DFT results

compound & symmetry & case & functional & remark & result \\
\hline
iridium oxide & P42/mnm, #136 & hydrogen interstitial, energetically preferred site, H with 1 neighboring O & DFT-r2SCAN & - & shortest H-O distance 0.99 Å; distance of H from the nearest ideal O site 1.27 Å \\
ruthenium dioxide & P42/mnm, #136 & interstitial hydrogen (H(i)) diffusion, H at the maximum of the energy profile for [001] diffusion, neighboring 2 O & DFT-r2SCAN & run without spin, though r2SCAN would give the crystal moments & shortest H-O distance 1.20 Å; distance of H from the nearest ideal O site 1.40 Å; length of H's hop 1.68 Å \\